Calculated properties

With HSE, we obtain for the (001) CoIr surface (space group I41/amd, no. 141) (7.4 Å thin film) (remark: doubtful) a WF of 5.01 eV. Calculations on the (010) GeSi3C3Sn surface (space group Amm2, no. 38) (6.9 Å thin film) with optPBE-vdW yield a WF of 4.90 eV. Calculations on Vac_Zr^× in a sheet of zirconium monotelluride (36-atom simulation cell) with GGA-PBEsol (remark: doubtful) yield a WF of 3.82 eV. With r²SCAN+SOC, we obtain for the (0001) W2Nb surface (space group P-3m1, no. 164) (11.0 Å thin film) a WF of 3.45 eV. With HSEsol, we obtain for the (110) NiRhMg4 surface (space group P4/mmm, no. 123) (4.4 Å thin film) a WF of 3.73 eV. Calculations on the (001) PdIrSr4 surface (space group C2/c, no. 15) (9.6 Å thin film) with r²SCAN yield a WF of 2.53 eV. Calculations on the (010) NbHf2VC4 surface (space group C2/m, no. 12) (4.7 Å thin film) with GAM yield a WF of 3.77 eV. With SG4, we obtain for Pb_Bi in a sheet of BiSnSbTe4 (1 out of 4) a WF of 4.91 eV. Calculations on the (11-20) surface of Ru2PtAg (space group R3m) (8.1 Å film) with HSE yield a WF of 4.56 eV. Calculations on the (10-11) dizirconium carbide surface (space group R-3m, no. 166) (11.3 Å thin film) with MS0 yield a WF of 3.07 eV. Calculations on the (110) MnTlCs2Cl6 surface (space group Fm-3m, no. 225) (11.2 Å thin film) with r²SCAN yield a WF of 5.61 eV. Calculations on the (100) surface of La3Pd2Si2N3 (space group I4/mmm) (3.9 Å film) with GGA-PBEsol yield a WF of 2.67 eV. Calculations on the (110) GaRhRuZr surface (space group F-43m, no. 216) (6.6 Å thin film) with HSE yield a WF of 4.03 eV. With HSE, we obtain for the (100) PtTe5 surface (space group P2/m, no. 10) (15.3 Å thin film) a WF of 5.06 eV. Calculations on the (11-20) CuNi5 surface (space group P-6m2, no. 187) (6.1 Å thin film) with HSE (remark: doubtful) yield a WF of 4.17 eV. Calculations on the (11-20) NiPt2PdGe2 surface (space group P3m1, no. 156) (6.0 Å thin film) with HSE yield a WF of 4.79 eV.